Calculated properties

## ferroelectric lithium niobate [R3c], indium dopant on a lithium site
DD-RSH-CAM results
remark: a further charge may be stable
maximum stable charge state: 2 e
lower limit of the stable charge states: 0.00 e

## GeSi3 [P-4m2], Ga on Si's site, an ordered alloy, on the 2g site with 2 Si + 2 Ge neighbours at a mean 2.38 Å
r2SCAN with HSE06 band edges results
remark: this method missed its lab check
maximum stable charge state: 0.00 e
lower limit of the stable charge states: -1 e

## tetragonal lead titanate [P4mm], arsenic interstitial defect
HSE06 results
remark: a lower state may be missing; a further charge may be stable; this method missed its lab check
maximum stable charge state: 5 e
lower limit of the stable charge states: -1 e

## CuAu-ordered Ga0.5Al0.5As, zirconium dopant on a gallium site, an ordered alloy
r2SCAN with HSE06 band edges results
remark: this method missed its lab check
maximum stable charge state: 1 e
lower limit of the stable charge states: 0.00 e

## 2H-molybdenum ditelluride, tin dopant on a tellurium site
DD-RSH-CAM results
maximum stable charge state: 0.00 e

## β-gallium oxide, antimony dopant on a gallium site, on the 4i site with 6 O neighbours at a mean 2.00 Å
DD-RSH-CAM results
remark: a further charge may be stable
maximum stable charge state: 2 e
lower limit of the stable charge states: 0.00 e

## B-tantalum pentoxide [C2/c], titanium interstitial defect
r2SCAN with HSE06 band edges results
remark: a lower state may be missing; a further charge may be stable
maximum stable charge state: 4 e
lower limit of the stable charge states: 0.00 e

## ferroelectric LiTaO3 [R3c], P on O's site
r2SCAN with HSE06 band edges results
remark: a further charge may be stable; this method missed its lab check
maximum stable charge state: 7 e
lower limit of the stable charge states: -1 e

## trigonal Te [P3121], interstitial Li
r2SCAN+rVV10 with HSE06 band edges results
remark: a lower state may be missing; this method missed its lab check
maximum stable charge state: 1 e
lower limit of the stable charge states: 0.00 e

## monoclinic hafnium oxide, yttrium dopant on a hafnium site
HSE06 results
remark: not checked against measurements
maximum stable charge state: 1 e
lower limit of the stable charge states: -1 e

## GaAl7N8 [Cm], interstitial Ni, an ordered alloy
HSE06 results
remark: a lower state may be missing; a further charge may be stable; this method missed its lab check
maximum stable charge state: 2 e

## Ge (germanium), substitutional phosphorus impurity
HSE06 results
remark: this method missed its lab check
maximum stable charge state: 1 e
lower limit of the stable charge states: 0.00 e